DFT results

CaTe2 (100) (space group Pa-3, #205) / r²SCAN / surface formation energy: 0.3 J/m²
Al3Ir2 (015) (space group Immm, #71) / r²SCAN / surface formation energy: 1.7 J/m²
Si11As4 (111) (space group F-43m, #216) / r²SCAN (remark: may be polar) / surface formation energy: 1.3 J/m²
Cs3P3O2F16 (110) (space group P-1, #2) / r²SCAN / surface formation energy: 0.1 J/m²
Cu2B2Se3S (30-1) (space group C2, #5) / r²SCAN / surface formation energy: 0.4 J/m²
ZnCdAs4 (011) (space group Pc, #7) / r²SCAN+rVV10 / surface formation energy: 0.6 J/m²
Nb19Ge5 (11-22) (space group P-3, #147) / r²SCAN / surface formation energy: 2.3 J/m²
In3MgLiAs4 (001) (space group P-4m2, #115) / r²SCAN+rVV10 / surface formation energy: 0.8 J/m²